DFT results

## CuPdAg4 (space group Pmmm)
DFT-HSE06 results
lowest zone-center optical phonon frequency (negative if imaginary): 47.11 cm^-1

## sodium aurate (space group C2/m)
DFT-PBEsol results
lowest zone-center optical phonon frequency (negative if imaginary): 110.9 cm^-1
lattice thermal conductivity at 300 K, averaged over x, y and z: 15.63 W/mK
directionally averaged lattice thermal conductivity at 300 K without isotope scattering: 15.64 W/mK

## SrSbAs (space group P3m1)
SevenNet-l3i5 (machine-learned potential) results
remark: doubtful
lowest zone-center optical phonon frequency (negative if imaginary): 28.82 cm^-1

## Hf2ZrS3Se3 (space group P3m1)
HSE06+D3 results
lowest zone-center optical phonon frequency (negative if imaginary): 13.32 cm^-1

## MgPbSSe (space group P4/mmm), in the unit cell of MgCdSSe
PET-MAD-S 1.6 (machine-learned potential) results
lowest zone-center optical phonon frequency (negative if imaginary): 65.94 cm^-1

## Hf₂GeS₄Se₂ (space group Cm), uniaxial strain ∥ [010]: -1%
r²SCAN+D3(BJ) results
lowest zone-center optical phonon frequency (negative if imaginary): 57.59 cm^-1

## hexagonal zinc sulfide, strained +2.25% in shear between [0001] and [11̄00]
PBEsol+U results
lowest zone-center optical phonon frequency (negative if imaginary): 74.35 cm^-1
mean clamped-ion dielectric constant: 5.589
mean long-wavelength refractive index: 2.364
experimental value: unstrained ZnS (phase not stated): electronic permittivity 5.13 (square of refractive index), refractive index 2.36 (optical region)

## Ga₄GeBi₂Se (space group I4̄2m)
DFT-PBEsol results
lowest zone-center optical phonon frequency (negative if imaginary): 39.97 cm^-1

## GeSnS2 (space group Amm2)
rVV10 results
lowest zone-center optical phonon frequency (negative if imaginary): -137.1 cm^-1

## MoSe3 (space group Imma)
HISS results
lowest zone-center optical phonon frequency (negative if imaginary): -49.13 cm^-1

## ZnGa₂SiAs₄ (space group I4̄2m), biaxially strained by +2% in the (100) plane, cell otherwise fixed
HISS results
lowest zone-center optical phonon frequency (negative if imaginary): 90.73 cm^-1

## SbTe₂ (space group C2/m)
DFT-r2SCAN results
lowest zone-center optical phonon frequency (negative if imaginary): 39.48 cm^-1